Simulation summary

ordered HfPdCuIn0.5Ga0.5 (P-4m2) by r2SCAN → 5d-projected local density of states at the Fermi level per eV per hafnium atom 0.73, 4d-projected local density of states at the Fermi level per eV per palladium atom 0.16, 3d-projected local density of states at the Fermi level per eV per copper atom 0.12, 5s-projected local density of states at the Fermi level per eV per indium atom 0.015, 5p-projected local density of states at the Fermi level per eV per indium atom 0.21, 4s-projected local density of states at the Fermi level per eV per gallium atom 0.015
Sc4AuSnN2 (P-6m2) by r2SCAN → 3d-projected local density of states at the Fermi level per eV per scandium atom 0.52, 5d-projected local density of states at the Fermi level per eV per gold atom 0.090, 5s-projected local density of states at the Fermi level per eV per tin atom 0.020, 5p-projected local density of states at the Fermi level per eV per tin atom 0.21, 2p-projected local density of states at the Fermi level per eV per nitrogen atom 0.031
Al9Ga2Ca3 (Immm) by r2SCAN → 3d-projected local density of states at the Fermi level per eV per calcium atom 0.29, 4s-projected local density of states at the Fermi level per eV per gallium atom 0.10, 4p-projected local density of states at the Fermi level per eV per gallium atom 0.17, 3p-projected local density of states at the Fermi level per eV per aluminum atom 0.24
Ba2Au4In3Ga (P-4m2) by r2SCAN → 5d-projected local density of states at the Fermi level per eV per barium atom 0.69, 5d-projected local density of states at the Fermi level per eV per gold atom 0.090, 5s-projected local density of states at the Fermi level per eV per indium atom 0.055, 5p-projected local density of states at the Fermi level per eV per indium atom 0.76, 4s-projected local density of states at the Fermi level per eV per gallium atom 0.059, 4p-projected local density of states at the Fermi level per eV per gallium atom 0.65
LaSiBi (Cmcm) by r2SCAN+rVV10 → 5d-projected local density of states at the Fermi level per eV per lanthanum atom 0.37, 4f-projected local density of states at the Fermi level per eV per lanthanum atom 0.10, 3p-projected local density of states at the Fermi level per eV per silicon atom 0.17, 6s-projected local density of states at the Fermi level per eV per bismuth atom 0.013, 6p-projected local density of states at the Fermi level per eV per bismuth atom 0.35
GaBa2Sb2 (C2/m) by r2SCAN+rVV10 → 5d-projected local density of states at the Fermi level per eV per barium atom 0.58, 4s-projected local density of states at the Fermi level per eV per gallium atom 0.19, 4p-projected local density of states at the Fermi level per eV per gallium atom 0.51, 5s-projected local density of states at the Fermi level per eV per antimony atom 0.025, 5p-projected local density of states at the Fermi level per eV per antimony atom 0.50
ZrPu2Li3S6 (C2/m) by r2SCAN → 6d-projected local density of states at the Fermi level per eV per plutonium atom 0.17, 5f-projected local density of states at the Fermi level per eV per plutonium atom 1.69, 4d-projected local density of states at the Fermi level per eV per zirconium atom 0.73, 3p-projected local density of states at the Fermi level per eV per sulfur atom 0.036
La2Cu3AuAl4 (P-4m2) by r2SCAN → 5d-projected local density of states at the Fermi level per eV per lanthanum atom 1.32, 4f-projected local density of states at the Fermi level per eV per lanthanum atom 0.081, 3d-projected local density of states at the Fermi level per eV per copper atom 0.14, 5d-projected local density of states at the Fermi level per eV per gold atom 0.13, 3p-projected local density of states at the Fermi level per eV per aluminum atom 0.58
Pt2Mg5La (Immm) by r2SCAN → 5d-projected local density of states at the Fermi level per eV per lanthanum atom 1.02, 4f-projected local density of states at the Fermi level per eV per lanthanum atom 0.11, 5d-projected local density of states at the Fermi level per eV per platinum atom 0.16
Al3MgSc12 (P4/mmm) by r2SCAN → 3d-projected local density of states at the Fermi level per eV per scandium atom 0.95, 3p-projected local density of states at the Fermi level per eV per aluminum atom 0.18
Al3Ni4Ge (R3) by r2SCAN → 3d-projected local density of states at the Fermi level per eV per nickel atom 0.27, 3p-projected local density of states at the Fermi level per eV per aluminum atom 0.16, 4s-projected local density of states at the Fermi level per eV per germanium atom 0.027, 4p-projected local density of states at the Fermi level per eV per germanium atom 0.16
NiSc2P2 (P63/mmc) by r2SCAN → 3d-projected local density of states at the Fermi level per eV per scandium atom 0.54, 3d-projected local density of states at the Fermi level per eV per nickel atom 0.32, 3p-projected local density of states at the Fermi level per eV per phosphorus atom 0.084
Pt3CoCa2Si4 (P-4m2) by r2SCAN → 3d-projected local density of states at the Fermi level per eV per calcium atom 0.35, 3d-projected local density of states at the Fermi level per eV per cobalt atom 0.65, 5d-projected local density of states at the Fermi level per eV per platinum atom 0.21, 3p-projected local density of states at the Fermi level per eV per silicon atom 0.36
Zn8NbZr2Sc (R3m) by r2SCAN → 3d-projected local density of states at the Fermi level per eV per scandium atom 0.80, 4d-projected local density of states at the Fermi level per eV per zirconium atom 0.89, 4d-projected local density of states at the Fermi level per eV per niobium atom 1.05, 3d-projected local density of states at the Fermi level per eV per zinc atom 0.011
Au5Y3 (P-62m) by r2SCAN → 4d-projected local density of states at the Fermi level per eV per yttrium atom 0.77, 5d-projected local density of states at the Fermi level per eV per gold atom 0.056
LaCaN (P4/nmm) by r2SCAN+rVV10 → 3d-projected local density of states at the Fermi level per eV per calcium atom 0.45, 5d-projected local density of states at the Fermi level per eV per lanthanum atom 0.53, 4f-projected local density of states at the Fermi level per eV per lanthanum atom 0.045, 2p-projected local density of states at the Fermi level per eV per nitrogen atom 0.070
YIrC (P42/mmc) by r2SCAN → 4d-projected local density of states at the Fermi level per eV per yttrium atom 0.25, 5d-projected local density of states at the Fermi level per eV per iridium atom 0.61, 2p-projected local density of states at the Fermi level per eV per carbon atom 0.20
Pd6Sc5Y (Cmmm) by r2SCAN → 4d-projected local density of states at the Fermi level per eV per yttrium atom 0.63, 3d-projected local density of states at the Fermi level per eV per scandium atom 0.70, 4d-projected local density of states at the Fermi level per eV per palladium atom 0.18
La6Ge2Sb3Te (C2/m) by r2SCAN+rVV10 → 5s-projected local density of states at the Fermi level per eV per tellurium atom 0.001, 5p-projected local density of states at the Fermi level per eV per tellurium atom 0.070
Ta3Ag2TeS6 (Amm2) by r2SCAN → 4d-projected local density of states at the Fermi level per eV per silver atom 0.033, 5d-projected local density of states at the Fermi level per eV per tantalum atom 0.74, 5s-projected local density of states at the Fermi level per eV per tellurium atom 0.045, 5p-projected local density of states at the Fermi level per eV per tellurium atom 0.19, 3p-projected local density of states at the Fermi level per eV per sulfur atom 0.095
Zn2Sc (P63/mmc) by r2SCAN → 3d-projected local density of states at the Fermi level per eV per scandium atom 1.64, 3d-projected local density of states at the Fermi level per eV per zinc atom 0.017
Bi2Rh3Te2 (P21/c) by r2SCAN → 4d-projected local density of states at the Fermi level per eV per rhodium atom 0.93, 6s-projected local density of states at the Fermi level per eV per bismuth atom 0.076, 6p-projected local density of states at the Fermi level per eV per bismuth atom 0.48, 5s-projected local density of states at the Fermi level per eV per tellurium atom 0.064, 5p-projected local density of states at the Fermi level per eV per tellurium atom 0.56
Al2ZnMg6 (P-62m) by r2SCAN → 3d-projected local density of states at the Fermi level per eV per zinc atom 0.006, 3p-projected local density of states at the Fermi level per eV per aluminum atom 0.73
Ga12CrLa4 (Im-3m) by r2SCAN → 5d-projected local density of states at the Fermi level per eV per lanthanum atom 0.45, 4f-projected local density of states at the Fermi level per eV per lanthanum atom 0.11, 3d-projected local density of states at the Fermi level per eV per chromium atom 0.33, 4s-projected local density of states at the Fermi level per eV per gallium atom 0.059, 4p-projected local density of states at the Fermi level per eV per gallium atom 0.27